{"compound": "amorphous Al₂O₃ surface with an OH density of 7.2 nm⁻²", "system": "tetrakis(dimethylamido)hafnium adsorbed on a full inhibitor layer of aniline (bound by aniline + OH* → C6H6N* + H2O; 4.5 per nm²), cell footprint 1.11 nm², gas pressure set to 10 Pa", "method": "transition-state theory on rev-vdW-DF2//r2SCAN+rVV10", "remark": "not checked against measurements; one patch of a glass that a learned potential made; the slab has a lower form; with estimated vibrations", "log10 of the equilibrium fractional coverage by the intact molecule at 250 °C, ignoring reactions": -10.2}
{"compound": "amorphous SiO₂ surface with an OH density of 4.1 nm⁻²", "system": "bis(ethylcyclopentadienyl)ruthenium adsorbed on a full inhibitor layer of hexamethyldisilazane (bound by SiMe3(NHSiMe3) + H* → SiC3H9* + SiC3H11N; 2.8 per nm²), cell footprint 1.45 nm², gas pressure set to 10 Pa", "method": "transition-state theory on ωB97M-V//r2SCAN+rVV10", "remark": "not checked against measurements; one patch of a glass that a learned potential made; the slab has a lower form; with estimated vibrations", "log10 of the equilibrium fractional coverage by the intact molecule at 250 °C, ignoring reactions": -8.0}
{"compound": "amorphous HfO₂ surface with an OH density of 6.7 nm⁻²", "system": "benzenethiol adsorbed, cell footprint 1.19 nm², gas pressure set to 10 Pa", "method": "transition-state theory on optB88-vdW//r2SCAN+rVV10", "remark": "not checked against measurements; one patch of a glass that a learned potential made", "log10 of the equilibrium fractional coverage by the intact molecule at 250 °C, ignoring reactions": -3.6}
{"compound": "TiN(111), with a full layer of O in the places of the next N, and H on one O in three", "system": "tricarbonyl(1,3-cyclohexadiene)ruthenium adsorbed, 0.93 nm² cell, gas at 10 Pa", "method": "transition-state theory on rev-vdW-DF2//r2SCAN+rVV10", "remark": "not checked against measurements", "log10 of the equilibrium fractional coverage by the intact molecule at 250 °C, ignoring reactions": -8.0}
{"compound": "H-capped silicon (100)-(2×1) surface, one H on each atom of the dimers", "system": "methoxo(methyl)bis(methylcyclopentadienyl)hafnium adsorbed, cell footprint 1.18 nm², gas pressure set to 10 Pa", "method": "transition-state theory on r2SCAN+rVV10", "remark": "not checked against measurements", "log10 of the equilibrium fractional coverage by the intact molecule at 250 °C, ignoring reactions": -9.1}
{"compound": "pristine W(110)", "system": "tetrakis(ethylmethylamido)hafnium adsorbed on a full inhibitor layer of aniline (bound by aniline → C6H6N* + ½ H2; 2.0 per nm²), cell footprint 1.48 nm², gas pressure set to 10 Pa", "method": "transition-state theory on rev-vdW-DF2//r2SCAN+rVV10", "remark": "not checked against measurements; with estimated vibrations", "log10 of the equilibrium fractional coverage by the intact molecule at 250 °C, ignoring reactions": -8.0}
{"compound": "amorphous Si3N4 with 4.3 NH2 and 4.3 NH per nm²", "system": "H2 adsorbed on a full inhibitor layer of benzenethiol (bound by PhSH + NH2* → C6H5S* + NH3; 3.4 per nm²), 1.16 nm² cell, gas at 10 Pa", "method": "transition-state theory on r2SCAN+rVV10", "remark": "this method missed its lab check on layers' densities and losses; one patch of a glass that a learned potential made; the slab has a lower form", "log10 of the equilibrium fractional coverage by the intact molecule at 250 °C, ignoring reactions": -7.7}
{"compound": "pristine Mo(110)", "system": "MoCl5 adsorbed on a full inhibitor layer of methanesulfonic acid (bound by MeSO3H → CH3SO3* + ½ H2; 5.9 per nm²), cell footprint 1.54 nm², gas pressure set to 10 Pa", "method": "transition-state theory on optB88-vdW//r2SCAN+rVV10", "remark": "not checked against measurements; each molecule is taken to wait as the bound ion; the adsorbed precursor is ionized, so this holds only at about one per cell; with estimated vibrations", "log10 of the equilibrium fractional coverage by the intact molecule at 400 °C, ignoring reactions": -3.5}
{"compound": "pristine Ru(0001)", "system": "RuO4 adsorbed on a full inhibitor layer of 3-hexyne (bound by hexyne → C6H9* + ½ H2; 3.2 per nm²), less one molecule per cell,, cell footprint 1.57 nm², gas pressure set to 10 Pa", "method": "transition-state theory on rev-vdW-DF2//r2SCAN+rVV10", "remark": "not checked against measurements; with estimated vibrations", "log10 of the equilibrium fractional coverage by the intact molecule at 250 °C, ignoring reactions": 0.0}
{"compound": "pristine Cu(111)", "system": "tetrakis(dimethylamido)zirconium adsorbed, cell footprint 0.88 nm², gas pressure set to 10 Pa", "method": "transition-state theory on optB88-vdW//r2SCAN+rVV10", "remark": "not checked against measurements; crowded by its periodic images", "log10 of the equilibrium fractional coverage by the intact molecule at 250 °C, ignoring reactions": -3.0}
{"compound": "amorphous TiO2 with 4.1 OH per nm²", "system": "HfCl4 adsorbed on a full inhibitor layer of butylphosphonic acid (bound by BuPO3H2 + OH* → PC4H10O3* + H2O; 3.4 per nm²), 1.46 nm² cell, gas at 10 Pa", "method": "transition-state theory on optB88-vdW//r2SCAN+rVV10", "remark": "not checked against measurements; one patch of a glass that a learned potential made; with estimated vibrations", "log10 of the equilibrium fractional coverage by the intact molecule at 250 °C, ignoring reactions": 0.0}
{"compound": "pristine Co(0001)", "system": "trimethylaluminium adsorbed, cell footprint 0.84 nm², gas pressure set to 10 Pa", "method": "transition-state theory on rev-vdW-DF2//r2SCAN+rVV10", "remark": "this method missed its lab check on desorption; a lower, reacted state exists; the adsorbed molecule has a nearly broken bond", "log10 of the equilibrium fractional coverage by the intact molecule at 250 °C, ignoring reactions": -1.0}
{"compound": "amorphous Ta2O5 with 4.7 OH per nm²", "system": "bis(ethylcyclopentadienyl)ruthenium adsorbed on a full inhibitor layer of bis(dimethylamino)dimethylsilane (bound by SiMe2(NMe2)2 + H* → SiC4H12N* + C2H7N; 3.1 per nm²), 1.27 nm² cell, gas at 10 Pa", "method": "transition-state theory on rev-vdW-DF2//r2SCAN+rVV10", "remark": "not checked against measurements; one patch of a glass that a learned potential made; the slab has a lower form; with estimated vibrations", "log10 of the equilibrium fractional coverage by the intact molecule at 250 °C, ignoring reactions": -10.0}